Calculated properties

Calculations on Co solute in the Σ19 (331)/[1-10] symmetrical tilt grain boundary of fcc Cu (Cu substitutional site, 3.5 Å off the boundary plane, 1 solute/1.11 nm²) with r2SCAN (remark: this method missed its lab check) yield a segregation energy relative to a substitutional site in bulk Cu (negative = favorable segregation) of 0.01 eV.